Simulation summary

Compound  Space group  System  Functional  Surface energy [J/m2]
(11-20)-oriented C40 VSi2 surface  -  -  DFT-PBEsol  2.43
(100)-oriented orthorhombic MgSiN2 surface  Pna21  -  r2SCAN+rVV10  2.28
(20-21)-oriented C2 N1 Nb3 surface  P63/mmc  -  DFT (r2SCAN)  2.08
(110)-oriented Ba1 F4 Pr2 Te2 surface  I4/mmm  -  DFT (r2SCAN)  0.40
(100)-oriented Cr1 O6 Pb3 surface  P-1  spin-paired calculation  DFT (r2SCAN)  0.29
(001)-oriented Ge4 Li3 Mo12 S42 Sc7 surface  P1  -  DFT (r2SCAN)  0.04
CdZnP4  Pc  (001) surface  DFT (r2SCAN)  0.54
(100)-oriented Mg1 N4 Ti3 surface  Pm-3m  -  DFT-PBEsol  1.37